amorphous SiO2 with 4.1 OH per nm², band of the Si-O stretch of OH bonded to Hf and Si (one mode per cell) at the reacting site after the step O-H* + O-Hf(OH)3* → (O)2Hf(OH)2* + H2O (earlier: HfCl4 binds at O-H and loses Cl as HCl, then H2O replaces the grafted group's Cl with OH, releasing HCl (three times)), 1.5 nm² cell by r2SCAN+rVV10 (remark: one small patch, and a learned potential made the glass; the product may have lower forms) -> mean length of the stretching bonds 1.661 Å, Cartesian force constant between the bond's two atoms (along the bond) 20.5 eV/Å²